Computed values

1. GaAs, Mg migration by the interstitial mechanism, zinc-blende, charge +2: RPA+ on r2SCAN's orbitals migration barrier (in all three dimensions) 0.86 eV
2. dolomite-type MnSn(BO3)2 (01-12) surface, top layer half a plane of O, then half a plane of B2O2, half a plane of O and MnSn: r2SCAN+U outer atoms move out from slab middle (O) -1.85 Å
3. La2Fe2O7 in No. 227: r2SCAN+U magnetic moment 0.7 μB per atom
4. HfTi2Pt4Sb4 (001) surface in No. 121, top layer half a plane of Pt, then HfSb2, from the bulk band edges: r²SCAN electron affinity 3.9 eV
5. c-hafnium(IV) nitride (110) surface, top layer half a plane of Hf, then HfN: r²SCAN calculated gap at face 0.98 eV
6. CaRh2Si2 (101) surface in No. 139, top layer half a plane of Ca, then Rh: r²SCAN outer atoms move out from slab middle (Ca) -0.13 Å
7. silicon (Si), H interstitial defect complexed with a substitutional Te atom (H_{i}–Te_{Si}): HSE06 net spin moment (charge +1) 0 μB
8. InTaS2 in P-6m2, (0001) surface, ending in half a plane of In over S: r²SCAN outer atoms move out from slab middle (In) -0.77 Å
9. niobium trisulfide-I in No. 2, N-for-S substitution (NS), site 2i at 0.04 0.13 0.84: r2SCAN+rVV10 with HSE06 band edges unpaired electrons (charge +1) 0.00, unpaired electrons (charge 0) 1, unpaired electrons (charge -1) 0.00
10. CeAu4Cd2 in I4/mmm, (110) surface, ending in half a plane of Au over 2 Cd and, on the other side, ending in half a plane of Au over CeAu2: r²SCAN mean surface energy 1.00 J/m², mean tensile surface stress averaged over directions 1.3 N/m
11. Sr3Al2P4 in C2/c, Mg on Al's site, in the growth that favours it most: r2SCAN with HSE06 band edges (remark: further charges may be stable) formation energy with Fermi level in mid gap 0.24 eV
12. Y8P3Te4S in R-3m, (10-11) surface, ending in 2 Y over P2Te2 and, on the other side, ending in 2 Y over PTe2S: r2SCAN+rVV10 mean surface energy 1.50 J/m², mean tensile surface stress averaged over directions 0.5 N/m